Computed values

[WC] BeCu2I4(101) in No. 121, t_film = 21.0 Å (remark: doubtful: it includes the strain energy of another functional's geometry): γ_surf = 0.1 J/m^2
[r2SCAN meta-GGA] Pb7Se6Te in R-3m, neutral Pb vacancy (site 3 of 4), 42-atom cell: avg. 1NN radial relaxation around the defect (+ outward, − inward) = 0.088 Å, maximum host-atom displacement = 0.136 Å
[SevenNet-0 (machine-learned potential)] BiSc5(100) in No. 65, t_film = 8.9 Å: γ_surf = 0.8 J/m^2
[optPBE-vdW] In5Ti2 in No. 127, Cd replacing In (CdIn) (site 2 of 2), substitution level 1/20: density of states within about 0.4 eV of the Fermi energy = 0.742 states/eV per atom
[DFT (PBEsol)] K3RbCl8F4 in I4/mmm: heat of formation = -1.4 eV atom⁻¹
[r2SCAN+rVV10] ZrSnO4 in C2/c, (001) surface, 5.7 Å film: γ_surf = 1.9 J/m^2
[r2SCAN meta-GGA] GeLaPdSi in No. 38: calculated bandgap = 0.0 eV
[DFT (PBEsol)] IrSn in No. 164, Co replacing Ir (CoIr), substitution level 1/18: density of states within about 0.4 eV of the Fermi energy = 0.487 states/eV per atom
[DFT (PBEsol)] Pt5W in No. 65: elastic-constant Debye temperature TD = 296.1 K
[PBEsol+DMFT] BiCrF6 in R-3: max. long-lived d moment (PM state) = 2.941 μ_B, largest instantaneous d-electron local moment = 3.023 μ_B
[r2SCAN meta-GGA] SnGeO4 in Pmmm, Bi substituting for Sn (site 2 of 2), 1 in 6: substitution energy = 4.1 eV
[r2SCAN+SOC] MgS7TeZn7 in No. 1, neutral missing S atom (VS) (site 5 of 7), 32-atom cell, chemical potentials of the pure elements (remark: doubtful: it includes the strain energy of another functional's geometry): E_f = 3.8 eV
[r2SCAN+D3(BJ)-ATM] Ca2Al2O5 in Ima2: calculated widest gap in the density of states around EF = 4.377 eV, calculated gap between the highest occupied and lowest unoccupied levels = 4.377 eV
[rVV10] Hf3S8Sn in No. 10, Nb replacing Hf (NbHf) (site 1 of 2), substitution level 1/6: a-axis length = 5.825 Å, lattice constant b = 3.655 Å, length of lattice vector c = 12.90 Å, mean dopant–neighbour distance over the 6 closest atoms = 2.521 Å, per-atom volume change ΔV/V0 = -0.950 %
[r2SCAN meta-GGA] Fe4Mn in No. 166 (remark: doubtful: the cell isn't fully relaxed): density of states within about 0.4 eV of the Fermi energy = 0.913 states/eV per atom, spin polarization around the Fermi energy = -42.37 %, largest local magnetic moment (spin contribution) = 3.260 μ_B
[r2SCAN+rVV10] Pb8S3Se3Te2 in No. 6, neutral missing Pb atom (VPb) (site 3 of 8), 32-atom cell, chemical potentials of the pure elements: E_f = 2.4 eV
[r2SCAN meta-GGA] Bi2Mg2Sr(100) in No. 12, t_film = 9.8 Å: WF = 4.0 eV
[r2SCAN meta-GGA] As2BaSc2(101) in No. 139, t_film = 4.2 Å: mean distance to the closest neighbouring atom = 2.785 Å, slab thickness between the outermost nuclei = 2.373 Å, shortest interatomic distance = 2.648 Å
[EV93] Hg3ZrSe2Cl6 in P21/c, Ga substituting for Hg (site 1 of 2), 8.33% Ga: net spin magnetization integrated over the cell = 1.03 μ_B, largest local magnetic moment (spin contribution) = 0.298 μ_B
[r2SCAN meta-GGA] AlGa2P3 in No. 8, neutral missing P atom (VP) (site 4 of 6), 36-atom cell, chemical potentials of the pure elements: E_f = 4.3 eV
[PET-OMat-S (machine-learned potential)] Au3In3S3Se2Te in No. 8: heat of formation = -0.2 eV atom⁻¹
[r2SCAN meta-GGA] GaPtSc in No. 189, W replacing Sc (WSc), dopant: W, 11.1%: density of states within about 0.4 eV of the Fermi energy = 0.503 states/eV per atom
[r2SCAN meta-GGA] Ge2Ni3 in No. 166: a-axis length = 4.937 Å, length of lattice vector c = 18.41 Å, D_calc = 8.239 g/cm3, mean distance to the closest neighbouring atom = 2.392 Å, shortest interatomic distance = 2.374 Å
[SG4] Cl4SrZn(001) in No. 88, t_film = 7.1 Å (remark: doubtful: it includes the strain energy of another functional's geometry): γ_surf = 0.2 J/m^2
[r2SCAN meta-GGA] Al3Ni2U in No. 65, Sc replacing U (ScU), substitution level 1/6: density of states within about 0.4 eV of the Fermi energy = 0.592 states/eV per atom, spin polarization around the Fermi energy = 6.98 %, net spin magnetization integrated over the cell = 2.326 μ_B, largest local magnetic moment (spin contribution) = 2.247 μ_B
[DFT (PBEsol)] La3OSc in No. 221, neutral interstitial H (H_i), supercell size: 35 atoms: density of states within about 0.4 eV of the Fermi energy = 0.957 states/eV per atom
[DFT (PBEsol)] ordered Sr2Al2.5Ga0.5 in No. 38: heat of formation = -0.2 eV atom⁻¹
[r2SCAN+SOC] Cu5SnAs in P4/mmm, P substituting for As, 1 in 4: density of states within about 0.4 eV of the Fermi energy = 0.259 states/eV per atom
[HSE06 hybrid DFT] YRu2GeSi in I4mm, (100) surface, 6.2 Å film: calculated bandgap = 0.0 eV
[PET-OMat-S (machine-learned potential)] NbW4CrN6 in P-6m2, neutral N vacancy (next to 6 W), 48-atom cell, from the pure elements (remark: not the ground state): E_f = 0.4 eV
[HSE06 hybrid DFT] SeTe2Y3(110) in No. 139, t_film = 5.9 Å: density of states within about 0.2 eV of the Fermi energy = 0.330 states/eV per atom
[MACE-MPA-0 (machine-learned potential)] Ag4ZnIn2 in C2/m: G_VRH = 16.17 GPa, modulus of elasticity (Hill average) = 44.49 GPa, VRH Poisson's ratio = 0.375, aggregate compressional wave velocity VP = 3.074 km/s, transverse sound velocity vt of the polycrystalline aggregate = 1.373 km/s, elastic-constant Debye temperature TD = 169.7 K